First-principles data

Crystal; Space group; System; Theory; Remark; Result
ScInSb₂S₆; R3m; +1.5% biaxial strain parallel to (0001); HSE06; -; calculated minimum direct band gap 1.192 eV
copper silver bromide CuAg₃Br₄; P-43m; -; PBEsol; -; "speed of sound (longitudinal, polycrystalline) 2.961 km s⁻¹; aggregate shear-wave velocity VS 0.996 km s⁻¹; Debye characteristic temperature from elastic data 112.6 K"
KCu4P3; R-3m; -; HSE06; -; N(E) within ~0.2 eV of EF 0.350 states/eV per atom
mercury cadmium oxide HgCd₃O₄; Pmmm; uniaxial strain ∥ [010]: +1.5%; optB88-vdW; -; "E_strained − E_unstrained 0.810 meV/atom; uniaxial tensile stress (negative in compression) 1.370 GPa"
calcium zirconium lead oxide Ca₂ZrPbO₆; R3; -; SevenNet-0 (machine-learned potential); -; bulk modulus 118 GPa
Mg2STe; P3m1; -3% uniaxial strain along [0001]; PBEsol; -; V/N 27.3 Å3/atom
Y₄Zr₂CN₅; C2/m; -; HSE06; -; E_f -1.61 eV per atom
Sc₂AsO₂; I4/mmm; -; SCAN+rVV10; -; N(E) within ~0.2 eV of EF 0.124 states/eV per atom
CoNi₅ intermetallic; Cmmm; -; PBEsol; -; V/N 10.4 Å3/atom
Ca₄OS₃; Pmn2₁; shear strain of +3.6% between the [100] and [010] directions; r2SCAN; -; "E_strained − E_unstrained 0.247 meV/atom; shearing stress 0.087 GPa"
BeCdSn₂SbAs₃; Cm; -3.6% biaxial strain parallel to (001); HISS; -; calculated band gap Eg 0.42 eV
CoGeSi; F-43m; -; r2SCAN; -; "N(E) within ~0.2 eV of EF 0.376 states/eV per atom; Fermi velocity averaged over the Fermi surface 7.233 10⁵ m/s; direction-averaged ωp 6.306 eV; ρ0λ averaged over transport directions 9.362 10⁻¹⁶ Ω m²"
MgPb₂SnSeS₃; Pm; -; MACE-MPA-0 (machine-learned potential); -; "Hill shear modulus 18.22 GPa; modulus of elasticity (Hill average) 47.63 GPa; highest zone-center phonon frequency of the computed cell 238.8 1/cm; MgPb₂SnS₄–MgPb₂SnSe₄ mixing energy (P2/m endmembers as reference) -1.56 meV/atom; Poisson's ratio from the Hill-averaged bulk and shear moduli 0.307; speed of sound (longitudinal, polycrystalline) 3.315 km s⁻¹"
Nb₂ReZn intermetallic; P4/mmm; -; r2SCAN; -; minimum optical phonon frequency ω_min at the Γ point (imaginary modes negative) 137.7 1/cm
scandium tantalum oxide ScTaO₄; I4₁/a; -; PBEsol; doubtful: the cell is unstable against strain in DFT; "elastic constant C11 337.3 GPa; elastic constant C12 156.9 GPa; elastic constant C13 65.69 GPa; elastic constant C33 254.5 GPa; elastic constant C44 8.04 GPa"
orthorhombic perovskite LaYO₃; -; +2.4% biaxial strain parallel to (001); PBEsol; -; "minimum optical phonon frequency ω_min at the Γ point (imaginary modes negative) 78.79 1/cm; average ε∞ 4.637; directionally averaged long-wavelength refractive index 2.153"